Zr4In2AlGa [Cmmm] (superlattice, 2/2 stacking) was studied in DFT-PBEsol, where its heat of formation equals -0.4 eV/atom.
TaNbAs4 [P2/c] (2 + 2 superlattice) was studied in DFT (LDA) (remark: doubtful: it includes the strain energy of another functional's geometry), where its heat of formation equals -0.5 eV/atom.
L12 TiZn3 was studied in DFT-HSE06 (remark: doubtful: it includes the strain energy of another functional's geometry), where its heat of formation equals -0.1 eV/atom.
Within DFT-PBEsol, ordered Ta2In0.5Ga0.5 [C2/m] is found to have a heat of formation of 0.0 eV/atom.
LaScAg2Cd2P4 [P3m1] (superlattice, 1/1 stacking) was studied in BEEF-vdW, where its heat of formation equals -0.6 eV/atom.
Within DFT-PBEsol, MnNi4Cu3 [P4/mmm] is found to have a heat of formation of 0.0 eV/atom.
YBiO3 [P-3m1] (superlattice, 2/2 stacking) was studied in DFT-HSE06, where its heat of formation equals -2.4 eV/atom.
Rb2Sn2AsBi [P3m1] was studied in PET-MAD-S 1.6 (machine-learned potential), where its heat of formation equals -0.4 eV/atom.
TaNbAu6Zn4 [P4/mmm] (superlattice, 1/1 stacking) was studied in DFT (LDA) (remark: doubtful: it includes the strain energy of another functional's geometry), where its heat of formation equals -0.2 eV/atom.
Within BEEF-vdW, Co2PtPdCu2 [P-4m2] (remark: doubtful: it includes the strain energy of another functional's geometry) is found to have a heat of formation of 0.5 eV/atom.
MgYCuAsP [P3m1] (superlattice, 1/1 stacking) was studied in DFT-PBEsol, where its heat of formation equals -0.9 eV/atom.
Within DFT-PBEsol, HfZrNi2Si4 [P4mm] is found to have a heat of formation of -0.7 eV/atom.